Calculated properties

transition-state theory on rev-vdW-DF2//r2SCAN+rVV10 run on a-HfO2 surface covered with fluorine at 6.7 atoms/nm², methoxo(methyl)bis(methylcyclopentadienyl)hafnium adsorbed, at a gas pressure of 10 Pa, in a 1.19 nm² simulation cell (remark: not checked against measurements; one patch of a glass that a learned potential made; the slab has a lower form) finished: log10 of the equilibrium fractional coverage by the intact molecule, ignoring reactions (250 °C) = -2.5
transition-state theory on rev-vdW-DF2//r2SCAN+rVV10 run on amorphous SiO2 with 4.1×10¹⁴ OH/cm², H2O adsorbed on a full inhibitor layer of CF3COOH (bound by CF3COOH + OH* → C2O2F3* + H2O; 3.4 per nm²), at a gas pressure of 10 Pa, in a 1.45 nm² simulation cell (remark: r2SCAN+rVV10 missed its lab check on layers' densities and losses; one patch of a glass that a learned potential made; the slab has a lower form) finished: log10 of the equilibrium fractional coverage by the intact molecule, ignoring reactions (250 °C) = -6.8
transition-state theory on rev-vdW-DF2//r2SCAN+rVV10 run on W (110), bare, HfCl4 adsorbed on a full inhibitor layer of aniline (bound by aniline → C6H6N* + ½ H2; 2.7 per nm²), at a gas pressure of 10 Pa, in a 1.48 nm² simulation cell (remark: not checked against measurements; with estimated vibrations) finished: log10 of the equilibrium fractional coverage by the intact molecule, ignoring reactions (250 °C) = -9.3
transition-state theory on r2SCAN+rVV10 run on TiN(111) ending in a complete oxygen layer at the would-be nitrogen sites, with every third O atom bonded to H, methoxo(methyl)bis(methylcyclopentadienyl)hafnium adsorbed, at a gas pressure of 10 Pa, in a 1.62 nm² simulation cell (remark: not checked against measurements) finished: log10 of the equilibrium fractional coverage by the intact molecule, ignoring reactions (250 °C) = -4.2
transition-state theory on optB88-vdW//r2SCAN+rVV10 run on Cu (111), bare, tricarbonyl(1,3-cyclohexadiene)ruthenium adsorbed on a full inhibitor layer of butanethiol (bound by BuSH → C4H9S* + ½ H2; 6.1 per nm²), less one molecule per cell,, at a gas pressure of 10 Pa, in a 1.48 nm² simulation cell (remark: not checked against measurements; with estimated vibrations) finished: log10 of the equilibrium fractional coverage by the intact molecule, ignoring reactions (250 °C) = -7.3